DFT-r2SCAN predicts that Mn substituting for Co at the coincidence interface of Si-terminated CoSi2(111) with Ru(0001) (most stable site, one solute atom per 0.86 nm², matched at 7:13 surface cells, rotated by 5.2°, Ru strained by 2% and 2%) (remark: an idealized interface, with no sites tried inside the Ru) has a shortest Mn-Si distance from the solute of 2.52 Å, a shortest Mn-Ru distance from the solute of 2.74 Å, a Bader charge of the Mn solute of 0.44 e, a μ_Hirshfeld(Mn solute) of 2.86 μB and a Mn solute Voronoi volume of 14.1 Å³.